Calculated properties

[HSE06 on r2SCAN geometries] low-density non-crystalline InGaZnO4 (mass density 5.24 g/cm³), Zn atom (bonded to 4 O; 3.96 Å from the defect) at an O vacancy holding one H (charge -1; as H on metal; the missing O was bonded to 1 Ga and 2 Zn; nearest metals Zn at 1.6 Å, Ga at 1.7 Å, Zn at 2.1 Å, Zn at 2.8 Å and Zn at 3.7 Å) (remark: such values missed their lab check; a learned potential made the glass; it may ionize in a larger cell; metals trap two of the electrons, and in HSE06 such forms are almost never as stable as charge +1): ⁶⁷Zn quadrupole coupling constant (C_Q) = 22.0 MHz
[HSE06 on r2SCAN geometries] amorphous In-Ga-Zn oxide (In:Ga:Zn = 1:1:4), Zn atom (bonded to 4 O at 1.92 to 2.14 Å), defect-free, quenched sample 3 (remark: such values missed their lab check; a learned potential made the glass): ⁶⁷Zn quadrupole coupling constant (C_Q) = -23.7 MHz
[LAK on r2SCAN geometries] amorphous In-Zn-O with In:Zn = 1:3, Zn atom (bonded to 3 O; to 4 O without the defect; 3.68 Å from the defect) at interstitial H (charge -1; as a hydroxyl; nearest metals Zn at 2.4 Å, In at 2.5 Å, Zn at 2.6 Å, In at 2.6 Å and Zn at 2.8 Å) (remark: such values missed their lab check; a learned potential made the glass; metals trap two of the electrons, and in HSE06 such forms are almost never as stable as charge +1; includes a lasting rearrangement of the glass): ⁶⁷Zn quadrupole coupling constant (C_Q) = 10.1 MHz